Calculated properties

Calculations on Th diffusion along the Σ3 (112)[1-10] symmetric tilt grain boundary in fcc Ir with RPBE (remark: the same calculation in r2SCAN missed its lab check) yield an E_segr vs the solute in its ground-state site in bulk Ir (<0 = bound) of -1.94 eV.